First-principles data

| formula | system | functional | remark | ⁷¹Ga QCC (C_Q) [MHz] |
|---|---|---|---|---|
| non-crystalline InGaZnO₄ formed by cooling at 3 kelvin per picosecond | Ga atom (bonded to 4 O; 3.49 Å from the defect) at an O vacancy (charge +2; the missing O was bonded to 3 In; nearest metals In at 2.2 Å, In at 2.3 Å, In at 2.4 Å, Zn at 2.8 Å and Ga at 3.4 Å) | LAK on r2SCAN geometries | such values missed their lab check; a learned potential made the glass; includes a lasting rearrangement of the glass; the sign means little, as η is near 1 | 10.9 |